Cu4Te3 (space group R-3m) by r²SCAN => spin polarisation of the current, negative for the minority spin 0.00 %, lowest plasma frequency of any direction 2.23 eV, highest plasma frequency of any direction 4.49 eV, resistivity times mean free path 17.9 10⁻¹⁶ Ω m², resistivity times mean free path, along the best axis 13.5 10⁻¹⁶ Ω m², resistivity times mean free path, along the worst axis 51.2 10⁻¹⁶ Ω m²
Ac2Sb3S2 (space group Cmcm) by r²SCAN => spin polarisation of the current, negative for the minority spin 0.00 %, highest plasma frequency of any direction 5.27 eV, resistivity times mean free path 30.5 10⁻¹⁶ Ω m², resistivity times mean free path, along the best axis 19.5 10⁻¹⁶ Ω m², root-mean-square Fermi velocity 9.60 10⁵ m/s, plasma frequency along a 5.06 eV